Formula  Space group  Method  Remark  Theoretical Eg [eV]
Mg3Ti3In2  Pm  r²SCAN  -  0.00
Sr8MgCu2  C2/m  r²SCAN  -  0.00
double perovskite TaLuCa2O6  -  HSE06  -  5.68
Sc4GeSbSe2  P2/m  r²SCAN  -  0.00
HfKCsS3  C2/c  HSE06  -  3.21
SnAgLiBr4  Imma  r2SCAN+rVV10  -  2.89
AlAu2Cu3  Cmmm  r²SCAN  -  0.00
SnBe2BaCl8  R-3  HSE06  -  4.79
ZnTl2Rb2F6  C2/m  HSE06  -  4.70
Cr2PrCsO8  P-3m1  HSE06  4f levels left out  4.10
SnGaRbF6  P3  HSE06  -  5.84
Os2Sr6ON6  R-3  r²SCAN  -  0.00